Formula  System  Theory  Remark  Peak cross-section of the O K-edge absorption (1st of 4 peaks) [Mb]  Peak cross-section of the O K-edge absorption (2nd of 4 peaks) [Mb]  Peak cross-section of the O K-edge absorption (3rd of 4 peaks) [Mb]  Peak cross-section of the O K-edge absorption (4th of 4 peaks) [Mb]
InGaZnO4 quenched into the amorphous state at 270 K ps⁻¹  O atom (neighbours Zn at 1.86 Å (which has 3 O), Ga at 1.92 Å (4 O), Zn at 2.14 Å (5 O), In at 2.27 Å (5 O); 3.47 Å from the defect) at an O vacancy (charge +2; the missing O was bonded to 1 In and 2 Zn; nearest metals Zn at 2.6 Å, Zn at 2.7 Å, In at 3.1 Å, Zn at 3.5 Å and Ga at 3.6 Å), spectrum broadened by 1 eV, photon energies calibrated using the experimental ZnO peak  r2SCAN with a full core hole  not checked against measurements; a learned potential made the glass; includes a lasting rearrangement of the glass  1.02  0.88  0.60  0.41